Calculated properties

compound	symmetry	method	shear modulus G [GPa]	Young's modulus [GPa]
stannite Cu2CdGeSe4	I-42m, #121	r2SCAN	25	66
MgCoTi(PO4)3	R3c	r2SCAN+U	60	156
monoclinic Ho2MgGeO6	P2_1/c, #14	r2SCAN	103	260
tetragonal Hg4Se3S	P-4m2, #115	r2SCAN	13	36